DFT results

## CaCrMnP2 in I-4m2
PET-OMat-S (machine-learned potential) results
remark: without LO-TO splitting
highest phonon wavenumber at q = 0 (without LO–TO splitting): 393 cm^-1